First-principles data

compound & symmetry & functional & remark & result & lab value \\
\hline
HfNi₂Cu & P4/mmm & PBEsol & - & lowest zone-center optical phonon frequency (negative if imaginary) 120.5 1/cm & - \\
Bi₂O₃ (bismuth trioxide) & R3m & r2SCAN+D3(BJ) & doubtful: two programs disagree under rev-vdW-DF2 & computed band gap Eg 2.63 eV & Bi2O3 (P21/c): band gap = 2.8 eV (approximate) \\